First-principles data

wurtzite GaN [P6_3mc, #186], Ca_{Ga}–Cd_{Ga}, most stable configuration of each charge state | DD-r²SCAN (remark: the spin is unsure; not checked against measurements) | minimum principal component of the elastic dipole tensor, charge state +1, Fermi level at the valence band maximum (positive for expansion): 21.1 eV | middle of the three eigenvalues of the elastic dipole P, charge state q = +1, Fermi level pinned at the VBM, P > 0 for expansion: 25.6 eV | maximum eigenvalue of the elastic dipole tensor P_ij for q = +1 and E_F = E_VBM (positive = expansive): 32.1 eV
4H-SiC [P63mc], Al on Si's site next to interstitial C, in its lowest form at each charge | HSE06 (remark: not checked against measurements) | minimum principal component of the elastic dipole tensor, charge state -1, Fermi level at the valence band maximum (positive for expansion): 12.8 eV | middle of the three eigenvalues of the elastic dipole P, charge state q = -1, Fermi level pinned at the VBM, P > 0 for expansion: 19.7 eV | maximum eigenvalue of the elastic dipole tensor P_ij for q = -1 and E_F = E_VBM (positive = expansive): 29.4 eV
BN [F-43m], Be on B's site next to S on N's site, in its lowest form at each charge | DD-r²SCAN (remark: not checked against measurements) | minimum principal component of the elastic dipole tensor for q = 0 (positive = expansive): 25.5 eV | intermediate eigenvalue of the elastic dipole tensor in charge state 0 (positive for lattice expansion): 30.3 eV | elastic dipole tensor, max. principal value (q = 0, > 0 for expansion): 30.3 eV
wurtzite AlN [P6_3mc, #186], Be_{Al}–Mg_{Al}, most stable configuration of each charge state | r²SCAN (remark: the pair may not be bound; not checked against measurements) | minimum principal component of the elastic dipole tensor, charge state -2, Fermi level at the valence band maximum (positive for expansion): -11.2 eV | middle of the three eigenvalues of the elastic dipole P, charge state q = -2, Fermi level pinned at the VBM, P > 0 for expansion: 9.5 eV | maximum eigenvalue of the elastic dipole tensor P_ij for q = -2 and E_F = E_VBM (positive = expansive): 10.0 eV
monoclinic HfO2, Sc_{Hf}–H_{i}, most stable configuration of each charge state | r²SCAN (remark: not checked against measurements) | minimum principal component of the elastic dipole tensor for q = 0 (positive = expansive): -2.0 eV | intermediate eigenvalue of the elastic dipole tensor in charge state 0 (positive for lattice expansion): -0.2 eV | elastic dipole tensor, max. principal value (q = 0, > 0 for expansion): 3.1 eV
θ-Al2O3 [C2/m, #12], S_{O}–Vac_{O}, in the lowest-energy configuration along its migration path | PBEsol (remark: a rival form or path lies close; not checked against measurements) | minimum principal component of the elastic dipole tensor, charge state +2, Fermi level at the valence band maximum (positive for expansion): 12.0 eV | middle of the three eigenvalues of the elastic dipole P, charge state q = +2, Fermi level pinned at the VBM, P > 0 for expansion: 18.0 eV | maximum eigenvalue of the elastic dipole tensor P_ij for q = +2 and E_F = E_VBM (positive = expansive): 28.9 eV
rutile GeO2 [P42/mnm], vanadium (V, which isn't a vacancy) on Ge's site, in its lowest form at each charge | r²SCAN (remark: the supercell may bias an open shell's anisotropy; not checked against measurements) | minimum principal component of the elastic dipole tensor, charge state -1, Fermi level at the valence band maximum (positive for expansion): 3.6 eV | middle of the three eigenvalues of the elastic dipole P, charge state q = -1, Fermi level pinned at the VBM, P > 0 for expansion: 8.2 eV | maximum eigenvalue of the elastic dipole tensor P_ij for q = -1 and E_F = E_VBM (positive = expansive): 10.2 eV
alpha-quartz SiO2, Ge_{Si}–Cu_{i}, most stable configuration of each charge state | HSE06 (remark: the supercell may bias an open shell's anisotropy; not checked against measurements) | minimum principal component of the elastic dipole tensor, charge state +2, Fermi level at the valence band maximum (positive for expansion): -2.8 eV | middle of the three eigenvalues of the elastic dipole P, charge state q = +2, Fermi level pinned at the VBM, P > 0 for expansion: -0.9 eV | maximum eigenvalue of the elastic dipole tensor P_ij for q = +2 and E_F = E_VBM (positive = expansive): 4.0 eV
MgO [Fm-3m], F on O's site next to Sc on Mg's site, in its lowest form at each charge | DD-r²SCAN (remark: the supercell may bias an open shell's anisotropy; not checked against measurements) | minimum principal component of the elastic dipole tensor, charge state +1, Fermi level at the valence band maximum (positive for expansion): 8.1 eV | middle of the three eigenvalues of the elastic dipole P, charge state q = +1, Fermi level pinned at the VBM, P > 0 for expansion: 8.4 eV | maximum eigenvalue of the elastic dipole tensor P_ij for q = +1 and E_F = E_VBM (positive = expansive): 10.9 eV
diamond cubic Si, Se_{Si}–Sn_{Si}, most stable configuration of each charge state | DD-r²SCAN | minimum principal component of the elastic dipole tensor for q = 0 (positive = expansive): 5.8 eV | intermediate eigenvalue of the elastic dipole tensor in charge state 0 (positive for lattice expansion): 10.9 eV | elastic dipole tensor, max. principal value (q = 0, > 0 for expansion): 10.9 eV
zircon-type HfSiO4, Ti_{Hf}–H_{i}, most stable configuration of each charge state | HSE06 (remark: not checked against measurements) | minimum principal component of the elastic dipole tensor, charge state +1, Fermi level at the valence band maximum (positive for expansion): -10.5 eV | middle of the three eigenvalues of the elastic dipole P, charge state q = +1, Fermi level pinned at the VBM, P > 0 for expansion: -5.9 eV | maximum eigenvalue of the elastic dipole tensor P_ij for q = +1 and E_F = E_VBM (positive = expansive): -1.9 eV
rhombohedral perovskite LaAlO3, F_{O}–Vac_{O}, in the lowest-energy configuration along its migration path | HSE06 (remark: rough, as the host's stress is far from linear; the pair may not be bound; a rival form or path lies close; not checked against measurements) | minimum principal component of the elastic dipole tensor, charge state +3, Fermi level at the valence band maximum (positive for expansion): 0.1 eV | middle of the three eigenvalues of the elastic dipole P, charge state q = +3, Fermi level pinned at the VBM, P > 0 for expansion: 2.0 eV | maximum eigenvalue of the elastic dipole tensor P_ij for q = +3 and E_F = E_VBM (positive = expansive): 5.0 eV
diamond-cubic Ge, Bi_{Ge}–P_{Ge}, most stable configuration of each charge state | DD-r²SCAN | minimum principal component of the elastic dipole tensor for q = 0 (positive = expansive): 3.4 eV | intermediate eigenvalue of the elastic dipole tensor in charge state 0 (positive for lattice expansion): 3.4 eV | elastic dipole tensor, max. principal value (q = 0, > 0 for expansion): 10.6 eV
HfZrO4 [Pc], C on O's site next to Ta on Hf's site, an ordered alloy, in its lowest form at each charge | r²SCAN (remark: not checked against measurements) | minimum principal component of the elastic dipole tensor, charge state +3, Fermi level at the valence band maximum (positive for expansion): 0.2 eV | middle of the three eigenvalues of the elastic dipole P, charge state q = +3, Fermi level pinned at the VBM, P > 0 for expansion: 7.5 eV | maximum eigenvalue of the elastic dipole tensor P_ij for q = +3 and E_F = E_VBM (positive = expansive): 10.2 eV
fcc Ni, Re_{Ni}–Vac_{Ni}, in the lowest-energy configuration along its migration path | RPBE (remark: a rival form or path lies close; this method missed its lab check) | lowest eigenvalue of the elastic dipole tensor (positive for lattice expansion): 0.0 eV | P_2, elastic dipole tensor eigenvalue with P_1 ≤ P_2 ≤ P_3 (positive for expansion): 0.1 eV | elastic dipole tensor, max. principal value (> 0 for expansion): 0.1 eV
bixbyite Sc2O3, F_{O}–N_{O}, most stable configuration of each charge state | DD-r²SCAN (remark: the supercell may bias an open shell's anisotropy; not checked against measurements) | minimum principal component of the elastic dipole tensor, charge state -1, Fermi level at the valence band maximum (positive for expansion): 5.9 eV | middle of the three eigenvalues of the elastic dipole P, charge state q = -1, Fermi level pinned at the VBM, P > 0 for expansion: 7.8 eV | maximum eigenvalue of the elastic dipole tensor P_ij for q = -1 and E_F = E_VBM (positive = expansive): 10.1 eV